r²SCAN predicts that MnCuPo$_{2}$ (space group P4/nmm) has a net magnetization of 0.00 μB/atom.
r²SCAN predicts that GaNb$_{3}$N$_{6}$ (gallium niobium nitride) (space group P1) has a net magnetization of 0.00 μB/atom.
r2SCAN+U predicts that NiPtGeO$_{5}$ (space group P2$_{1}$/c) has a net magnetization of 0.00 μB/atom.
r2SCAN+rVV10 predicts that Pt$_{3}$Se$_{2}$ (platinum selenide) (space group Pnnm) has a net magnetization of 0.00 μB/atom.
r²SCAN gives CsAgBr$_{2}$ (cesium silver bromide) (space group Cmcm) a net magnetization of 0.00 μB/atom.
r2SCAN+rVV10 predicts that Au2(O2)F6 (space group P21) (remark: the magnetic order is undecided) has a net magnetization of 0.03 μB/atom.
r²SCAN predicts that Be$_{2}$GeON$_{2}$ (space group Cmc2$_{1}$) has a net magnetization of 0.00 μB/atom.
rev-vdW-DF2 predicts that ZrTi$_{2}$S$_{6}$ (zirconium titanium sulfide) (space group P$\bar{3}$1m) has a net magnetization of 0.00 μB/atom.
r²SCAN gives yttrium oxide (space group I$\bar{4}$2d) a net magnetization of 0.00 μB/atom.
r²SCAN predicts that PbBi$_{2}$MgO$_{8}$ (lead bismuth magnesium oxide) (space group Imm2) has a net magnetization of 0.00 μB/atom.
r²SCAN gives the Ir-Nb-Ga compound Ir$_{2}$NbGa (space group I4/mmm) a net magnetization of 0.00 μB/atom.
r²SCAN predicts that Ti$_{3}$Fe$_{4}$Ge (titanium iron germanide) (space group Im$\bar{3}$m) has a net magnetization of 0.00 μB/atom.
r²SCAN gives MnCo3H (space group I4mm) a net magnetization of 1.70 μB/atom.
PBEsol predicts that NaCl-type scandium antimonide has a net magnetization of 0.00 μB/atom.
r2SCAN+rVV10 gives ScTi$_{3}$Sb$_{4}$ (scandium titanium antimonide) (space group P$\bar{3}$m1) a net magnetization of 0.00 μB/atom.
revTPSS gives Hf$_{3}$BC$_{2}$ (space group Cmcm) a net magnetization of 0.00 μB/atom.
r²SCAN gives boron phosphate (space group C222$_{1}$) a net magnetization of 0.00 μB/atom.
r²SCAN predicts that RbBaNbO$_{4}$ (rubidium barium niobium oxide) (space group Pnma) has a net magnetization of 0.00 μB/atom.
PBEsol predicts that TiVAs2 (space group P21/m) has a net magnetization of 0.00 μB/atom.
r²SCAN predicts that CeBN (space group Cmcm) (remark: the magnetic order is undecided) has a net magnetization of 0.00 μB/atom.
r²SCAN gives Mo$_{4}$CP$_{2}$ (space group Pbam) a net magnetization of 0.00 μB/atom.
r2SCAN+rVV10 predicts that BiAuO(SO$_{4}$) (space group P$\bar{4}$2$_{1}$m) has a net magnetization of 0.00 μB/atom.
r2SCAN+U+rVV10 gives Ni16O15(OH)2 (space group P-1) a net magnetization of 0.00 μB/atom.
r²SCAN gives the Au-Ag-Ga compound Au$_{2}$AgGa (space group Pmc2$_{1}$) a net magnetization of 0.00 μB/atom.
r²SCAN gives LaTh$_{4}$N$_{5}$ (lanthanum thorium nitride) (space group I4/m) a net magnetization of 0.00 μB/atom.
r2SCAN+rVV10 predicts that Na$_{7}$BiSn$_{2}$O$_{10}$ (sodium bismuth tin oxide) (space group C2) has a net magnetization of 0.00 μB/atom.
r2SCAN+rVV10 predicts that ZnGa$_{2}$HfS$_{6}$ (zinc gallium hafnium sulfide) (space group P$\bar{3}$m1) has a net magnetization of 0.00 μB/atom.
r²SCAN gives Sr$_{8}$Ni$_{4}$O$_{15}$ (strontium nickel oxide) (space group C2/m) (remark: the magnetic order is undecided) a net magnetization of 0.09 μB/atom.
r²SCAN predicts that osmium dinitride (space group R$\bar{3}$) has a net magnetization of 0.00 μB/atom.
r²SCAN predicts that Pt3AgO (space group Pm) (remark: the magnetic order is undecided) has a net magnetization of 0.10 μB/atom.
r2SCAN+rVV10 predicts that SbAs (space group R-3m) has a net magnetization of 0.00 μB/atom.
r²SCAN gives Ta$_{2}$Se$_{3}$ (tantalum selenide) (space group P2$_{1}$/m) a net magnetization of 0.00 μB/atom.